Computed values

- reaction RhOCl2⁺(g) → RhCl2(g) + O⁺(g): ωB97M-V//ωB97X-D3(BJ) (remark: not checked against measurements; a ground state's spin is unsure) dissociation energy at 0 K 6.27 eV
- one boron atom incorporated on the tantalum sublattice of TaSi2 at 0.8 Å below the silicon-terminated (10-12) face, B displaced from the lattice site after relaxation: rev-vdW-DF2 (remark: this method missed its lab check on pure metals; a host atom moved far off its site; metastable, as the impurity lies lower away from the site; reference state: metastable, as the impurity lies lower away from the site) segregation energy (from the like site 4.2 Å deep, negative if this site is favored) -1.63 eV
- the reaction CH3C(CH)O* → CH3CCH* + O* on Mo(110): rev-vdW-DF2 (remark: not checked against measurements) reaction energy (each species adsorbed separately) -2.28 eV
- Pd/Si-terminated Fe2P-type Pd2Si(0001) under a thin melt-quenched SiO2 layer, layer of 39 atoms per nm², mean of 2 samples, cut with its top layer 1.75 Å above the next (Pd/Si) layer, termination variant 1, 145 Å² surface cell: r²SCAN + Boltzmann transport (remark: this method missed its lab check on pure metals; a learned potential made the layer) diffuseness 1 - p of electron scattering (share of drift momentum lost, 0 if specular) 0.660, added resistivity times thickness per surface of a thick film 32.91 μΩ cm nm
- amorphous SiO2 with 4.1 OH per nm², reaction O-H* + Ru(cymene)(chd) → O-Ru(cymene)(chd·H)* (Ru(cymene)(chd) = (1,3-cyclohexadiene)(p-cymene)ruthenium) at a full inhibitor layer of (dimethylamino)trimethylsilane (bound by SiMe3(NMe2) + H* → SiC3H9* + C2H7N; 2.8 per nm²), 1.45 nm² cell, gas at 10 Pa: transition-state theory on optB88-vdW//r²SCAN+rVV10 (remark: not checked against measurements; a spectator ligand has slipped on or left its metal; one patch of a glass that a learned potential made; the slab has a lower form; with estimated vibrations) Arrhenius activation energy of the reaction from the adsorbed state (250 °C) 2.97 eV, log10 of the rate constant of the reaction from the adsorbed state in s⁻¹ (250 °C) -16.7, log10 of the reverse rate constant in s⁻¹ (250 °C) 4.6, log10 of the forward rate per site in s⁻¹, ignoring the reverse reaction (250 °C) -23.0
- w-GaN:B with B at 16.7% of cation sites, (0001) film, equibiaxial strain +3%, one SQS realization, cell contents Ga40B8N48: r²SCAN+rVV10 (remark: this method missed its lab check) optical permittivity perpendicular to c 5.61, optical permittivity along c 5.52
- bare W(110), reaction Ru(EtCp)2 → Ru(EtCp)* + EtCp* (Ru(EtCp)2 = bis(ethylcyclopentadienyl)ruthenium) at a full inhibitor layer of pyridine (bound by pyridine → C5H4N* + ½ H2; 4.7 per nm²), less one molecule per cell,, 1.48 nm² cell: rev-vdW-DF2//r²SCAN+rVV10 (remark: not checked against measurements; a spectator ligand has slipped on or left its metal; from a constrained structure, not a true saddle; the inhibitors move aside, over an unknown barrier; the true top may be higher) transition-state energy (relative to the separated reactants) 1.88 eV, activation barrier (from the adsorbed state) 2.97 eV, shift of the transition-state energy by the inhibitor (inhibited less uninhibited surface, each at its best site) 4.77 eV
- clean β-Si3N4(0001) slab, C atom (bonded to 3 H and C; C-C 1.48 Å) of intact adsorbed acetylacetone (enol), at a coverage of 0.67/nm²: PBEsol ΔSCF on r²SCAN+rVV10 geometries (remark: its lab check passed, but had no case like this; the surface is metastable, as it has a lower form; at best metastable, as a reacted form is lower) core-level C 1s binding energy (from the vacuum level of the adsorbate-free surface, calibrated to one measured line) 291.52 eV
- a-InGaZnO4 model prepared by cooling at 3 K/ps, O atom (bonded to 2 In and 1 Ga; to 1 In, 2 Ga and 1 Zn without the defect; 1.65 Å from the defect) at an O vacancy (charge +2; the missing O was bonded to 3 In; nearest metals In at 1.9 Å, In at 2.3 Å, In at 2.3 Å, Ga at 3.0 Å and Ga at 3.5 Å): HSE06 on r²SCAN geometries (remark: such values missed their lab check; a learned potential made the glass) quadrupole coupling C_Q of ¹⁷O 6.28 MHz
- aqueous conversion of [YF(H2O)7]²⁺ (dodecahedral, singlet) to [YF(H2O)8]²⁺ (capped square antiprismatic, singlet), balanced with H2O(l): r²SCAN-D4/SMD//B3LYP-D4 with no outer waters (remark: not checked against measurements) standard Gibbs energy change at 25 °C 10.6 kJ/mol
- O vacancy in the vicinity of the a-InGa3Zn2O8/a-Al2O3 interface, distance to interface 1 = 4.9 Å, in a-InGa3Zn2O8, nearest neighbors 1 × Ga, 1 × In, 1 × Zn: DFT-HSE06 (remark: one site in one model; the glass itself may hold the carrier; a lower structure may be missing; this method missed its lab check; includes rebonding) mass-weighted displacement ΔQ between the charge states (+2/0) 9.6 amu^½ Å
- a-InGaO (In:Ga = 3:1), O atom (bonded to 3 In at 2.04 to 2.25 Å), undefected host, quenched structure no. 4: DFT-r2SCAN (remark: such values missed their lab check; a learned potential made the glass) quadrupole coupling C_Q of ¹⁷O 5.57 MHz, field-gradient asymmetry η 0.12
- the gas-phase dissociative ionization e⁻ + TaMeCl4 → TaCl4 + CH3⁺ + 2 e⁻: B2GP-PLYP-D3(BJ)//ωB97X-D3(BJ) (remark: not checked against measurements) thermochemical threshold energy at 0 K 12.16 eV
- NiSi (MnP-type), (011) twin boundary, S on Si site, solute coverage of one atom per 0.66 nm²: DFT-r2SCAN (remark: not checked against measurements) segregation energy from a substitutional site in bulk NiSi (negative if bound) (most stable site) -0.22 eV
- bare TiN(100), reaction [C2H2N3]* + Ru(tmm)(CO)3 → [C2H2N3]Ru(tmm)(CO)2* + CO (Ru(tmm)(CO)3 = tricarbonyl(trimethylenemethane)ruthenium) at a full inhibitor layer of 1,2,4-triazole (bound by triazole → C2H2N3* + ½ H2; 5.6 per nm²), less one molecule per cell,, 1.78 nm² cell, gas at 10 Pa: transition-state theory on r²SCAN+rVV10 (remark: not checked against measurements; its electronic state is in doubt; with estimated vibrations) Arrhenius activation energy of the reaction from the adsorbed state (250 °C) 1.66 eV, log10 of the prefactor of the reaction from the adsorbed state in s⁻¹ (250 °C) 11.3, log10 of the rate constant of the reaction from the adsorbed state in s⁻¹ (250 °C) -4.7, log10 of the reverse rate constant in s⁻¹ (250 °C) 8.0, log10 of the reaction probability per collision (250 °C) -13.9
- w-AlN:Lu with Lu at 8.33% of cation sites, stress-free, Al44Lu4N48 SQS supercell, one configuration, monodomain: DFT-r2SCAN (remark: the same calculation in r2SCAN+rVV10 missed its lab check) piezoelectric constant d33 7.0 pm/V, piezoelectric constant d31 -2.8 pm/V, piezoelectric constant d15 -2.6 pm/V, piezoelectric constant d33,f of a clamped film (along c) 5.01 pm/V
- an isolated pair of neutral H and Ga atoms, lowest electronic state found, spin-unrestricted: scalar-relativistic LDA (remark: unlike r2SCAN's) net number of unpaired spins (0.6 Å apart) 0.00
- aqueous cleavage of the Si-Si bond of SiH3-SiH3 (a cluster model of silicon) by F⁻ with NH4⁺, associative mechanism, 3 additional explicit waters, preformed etchant complex at 1 mol/L: r²SCAN-D4/SMD//B3LYP-D4 (remark: this method missed its lab check; rough, as its top isn't a saddle) Gibbs energy barrier at 25 °C (largest rise from the reactants or any minimum reached first) 101.3 kJ/mol, log10 of the Eyring rate per bond in s⁻¹ (25 °C, 1 mol/L of preassociated etchant) -5.0
- amorphous In-Ga-Zn-O (In:Ga:Zn = 5:1:6), O atom (neighbours Ga at 1.88 Å (which has 4 O), Zn at 2.02 Å (4 O), In at 2.15 Å (6 O), Zn at 2.19 Å (5 O)), defect-free, melt-quenched sample 2, broadened by 1 eV, energy scale aligned to the experimental peak of ZnO: r²SCAN with half a core hole (remark: not checked against measurements; a learned potential made the glass) peak cross-section of the O K-edge absorption (1st of 2 peaks) 1.30 Mb, peak cross-section of the O K-edge absorption (2nd of 2 peaks) 1.06 Mb
- scission of the Si-N bond of SiF3-NHSiH3 (a Si3N4 model cluster) by H2F3⁻ in aqueous solution, microsolvated by 3 extra waters, 1 mol/L etchant, associative route: r²SCAN-D4/SMD//B3LYP-D4 (remark: this method missed its lab check; the change with temperature is unreliable; ωB97M-V's Si-N barriers are far below those from measured etch rates) log10 of the Eyring rate per bond in s⁻¹ (80 °C, 1 mol/L of etchant) 7.3
- isolated Cu_ad on Ir(111) (biaxial tension, ε = 1.5%): DFT-PBEsol (remark: the same calculation in r2SCAN+rVV10 missed its lab check on metal adatoms) adsorption energy from the free atom (negative if bound) -3.627 eV
- Al(CH3)2Cl + N2H4 → Al(NH2NH)(CH3)2 + HCl (gas-phase protonolysis): collision-limit rate theory on r²SCAN-D4//ωB97X-D3(BJ) (remark: the same calculation in ωB97M-V missed its lab check on rates; no saddle was found, and the real rate may be far lower; the pair may be trapped as a complex; a second search found a slower path, over a saddle) log10 of an upper bound on the rate constant in cm³ molecule⁻¹ s⁻¹ (100 °C, high-pressure limit) -20.3, log10 of an upper bound on the rate constant in cm³ molecule⁻¹ s⁻¹ (200 °C, high-pressure limit) -18.1, log10 of an upper bound on the rate constant in cm³ molecule⁻¹ s⁻¹ (300 °C, high-pressure limit) -16.7, log10 of an upper bound on the rate constant in cm³ molecule⁻¹ s⁻¹ (400 °C, high-pressure limit) -15.7
- stepped Si(001)-(2×1) with nonrebonded SB steps, H-terminated except at the reaction site, reaction SiH3Cl(g) → SiH2Cl* + H* (dissociative adsorption) at two neighbouring atoms of a step's edge (bare Si and bare Si), A = 4.73 nm² per surface cell: rev-vdW-DF2//r²SCAN+rVV10 (remark: r2SCAN+rVV10 missed its lab check on barriers; a spin crossing wasn't calculated; its electronic state is in doubt) activation barrier (from the adsorbed state) -0.01 eV, transition-state energy (relative to the separated reactants) -0.30 eV, reverse barrier 2.08 eV, overall barrier (largest rise from any state to a later one) 0.00 eV
- interstitial H near the interface of nitrided SiO2 on the polar faces of 4H-SiC, 1.9 Å into the amorphous SiO2 from interface 1, the Si face, (0001), of 4H-SiC against nitrided SiO2, bonded to 1 N at charge +1, bonded to 1 Si at charge -1: DFT-r2SCAN (remark: one site in one model; shallow levels aren't counted) stable charge with the Fermi level at the VBM of 4H-SiC 1 e, stable charge with the Fermi level at the CBM of 4H-SiC -1 e